{"formula": "hydroxylated α-cristobalite SiO2(101) (single silanols, 4.9 OH/nm²)", "case": "reaction O-Zr(NMe2)3* + H2S → O-Zr(NMe2)2(SH)* + HNMe2 (co-reactant's ligand exchange; following O-H* + Zr(NMe2)4 → O-Zr(NMe2)3* + HNMe2; the grafted Zr is bonded to one O and one OH of the surface), 1.63 nm² surface cell", "xc": "r²SCAN+rVV10", "remark": "this method missed its lab check on barriers; the starting surface has a lower form", "activation energy from the adsorbed state [eV]": 0.19, "energy of the transition state with respect to the infinitely separated reactants [eV]": -0.31, "reverse barrier from the adsorbed products [eV]": 0.85, "effective barrier with desorption included (largest climb from any state to a later one along the reaction path) [eV]": 1.01}
{"formula": "otherwise H-covered Si(110)", "case": "reaction Ge2H5* + H* → GeH2* + GeH4(g) (elimination from an adsorbed fragment; the group's GeH3 leaves with the other site's H, and its Ge atom bonds to that site) at two bonded surface atoms (Si-Ge2H5 and Si-H), 1.25 nm² cell", "xc": "HSE06-D3(BJ)//r²SCAN+rVV10 with a CCSD(T) cluster correction", "remark": "not checked against measurements; a higher saddle may lie on the way; the saddle covers only part of the step", "activation energy [eV]": 2.98, "reverse barrier from the adsorbed products [eV]": 1.20}
{"formula": "clean Ge(111)-2×2 adatom surface", "case": "reaction NH3(g) → NH2* + H* (dissociative adsorption; NH2 goes to the Ge adatom and H to the Ge rest atom) at an adatom and the nearest rest atom (bare Ge and bare Ge), surface cell area 1.66 nm²", "xc": "HSE06-D3(BJ)//r²SCAN+rVV10", "remark": "r2SCAN+rVV10 missed its lab check on barriers", "activation energy from the adsorbed state [eV]": 0.95, "TS energy vs. separated reactants [eV]": 0.48, "reverse barrier [eV]": 1.01}